Ti2Nb2B3 (R-3m)
functional: MACE-MPA-0 (machine-learned potential)
remark: without LO-TO splitting
highest Γ-point phonon frequency: 566 cm-1

Ga2Sc4O (I4/mmm, no. 139)
functional: MACE-MPA-0 (machine-learned potential)
remark: without LO-TO splitting
highest Γ-point phonon frequency: 481 cm-1

Ni3PdS4 (P-43m, no. 215)
functional: PET-OMat-S (machine-learned potential)
remark: without LO-TO splitting
highest Γ-point phonon frequency: 317 cm-1

Nb2Fe3 (I4/mmm)
functional: PET-OMat-S (machine-learned potential)
remark: without LO-TO splitting
highest Γ-point phonon frequency: 233 cm-1